Calculated properties

Within r2SCAN+rVV10, monoclinic (P21/c) ZrO2 with Zn on 3.12% of the cation sites and compensating vacancies on 1.56% of the O sites (clamped to the polar phase's (111) plane at +2% biaxial strain, in its own lowest orientation, one quasi-random Zr31ZnO63 cell) is found to have a mean bond length around Zn of 2.125 Å.

Within RPBE at r2SCAN's lattice, aluminum on the zinc site adjacent to nitrogen on the tellurium site in sphalerite ZnTe (charge 0, C3v symmetry, local vibrational mode: the highest of 4 found about its light atoms, shared by the defect's Al and N) (remark: further local modes may be missing) is found to have a harmonic frequency calculated in the 64-atom host supercell with one k-point of 636 cm^-1.

COH* → OH* + C* over the Si-terminated HfSi(210) surface, axes b < c < a was studied in harmonic transition-state theory on RPBE//rev-vdW-DF2, where its log10 k_fwd (s⁻¹) at 200 °C equals 7.1, its log10 k_fwd (s⁻¹) at 300 °C equals 8.2 and its log10 k_fwd (s⁻¹) at 400 °C equals 9.0.

Potassium on the gallium site in monoclinic Ga2O3 (charge -1, spin 1/2, on the Ga site with 6 O at a mean 2.00 Å, about C1 symmetry, nucleus: K with 7 O at 2.29 to 2.99 Å, part of the defect, 2.35 Å from the atom with the most spin) was studied in r2SCAN on HSE06 geometries (remark: this charge is never the stable one; the isotropic part lacks core polarization), where its isotropic ³⁹K hyperfine coupling a equals 6.14 MHz and its b for ³⁹K (A∥ = a + 2b) equals 5.20 MHz.

Si on Hf's site next to a vacancy of O in monoclinic HfO2 (space group P21/c) (on the O site with 3 Hf neighbours at a mean 2.08 Å, net spin 0 μB at charge -2 and 1 μB at charge -3, in a metastable form at charge -3) was studied in DFT (r2SCAN) (remark: a lower electronic state was found; it has rearranged away from the named sites; one charge is never the lowest (negative U); such values missed their lab check), where its Franck–Condon energy EFC in final charge state -2, from the ground-state geometry of initial charge state -3 equals 0.99 eV, its Huang–Rhys factor for lattice relaxation after the charge-state change -3 → -2, evaluated in charge state -2 equals 41, its effective phonon frequency ħΩ for charge state -2 in the -2/-3 configuration coordinate diagram equals 19 meV and its effective phonon frequency ħΩ for charge state -3 in the -2/-3 configuration coordinate diagram equals 19 meV.

Within HSE06-D3(BJ)//r2SCAN+rVV10 with a ωB97M-V cluster correction, the reaction O-H* + BCl3 + MeNH2 → O-BCl2* + MeNH2·HCl (first ligand exchange) on α-cristobalite SiO2(101) slab with 4.9 single Si–OH groups per square nanometer of surface (1.63 nm² cell) (remark: not checked against measurements) is found to have a pre-reaction co-adsorption energy of both molecules, negative if bound of -2.32 eV, a reaction energy from separated reactants to separated products of -1.14 eV, a pre-desorption reaction energy E_rxn (vs. separated reactants) of -2.61 eV and a desorption energy E_des of the gaseous product of 1.47 eV.

An O atom (bonded to 3 Si at 1.74 to 1.77 Å; 4.5 Å from the defect's centre; 5.7 Å into the amorphous SiO2 from the interface) at an O vacancy (charge +2; 3.2 Å into the amorphous SiO2 from the interface) in a stack of amorphous InGaZnO4 with an amorphous SiO2 overlayer was studied in PBEsol ΔSCF on HSE06 geometries (remark: atoms' shifts narrowly missed their lab check; one small model of the interface; includes a wider rearrangement of the stack; atoms move off their sites; includes this model's interface dipole; not converged with the cell's size), where its ΔBE(O 1s) vs. the interior mean of defect-free amorphous InGaZnO4 equals 4.49 eV and its O 1s core-level shift in the initial-state approximation, relative to the average for atoms inside the amorphous InGaZnO4 in the absence of the defect equals 2.91 eV.

Within r2SCAN on HSE06 geometries, boron on the aluminum site adjacent to magnesium on the aluminum site in wurtzite AlN (charge 0, spin 1/2, about Cs symmetry, nucleus: Mg with 4 N at 2.02 to 2.12 Å, part of the defect, 3.08 Å from the atom with the most spin) is found to have a ²⁵Mg NQCC of -5.64 MHz and a net spin within the atom's Voronoi cell of 0.000 electrons.